DFT results

formula	method	d_TS(Si-Cl), breaking bond [Å]	magnitude of the imaginary vibrational wavenumber at the saddle point, slab kept rigid [1/cm]	Q_ads^TS (Bader, net) [e]	ΔE_ZPE‡ for the forward reaction [eV]
SiCl2N(C(CH3)(NCH(CH3)2))(CH(CH3)2)* → SiClN(C(CH3)(NCH(CH3)2))(CH(CH3)2)* + Cl* on Ni/Si-terminated NiSi(010) (axes b < a < c)	rev-vdW-DF2	2.44	90	-1.54	-0.03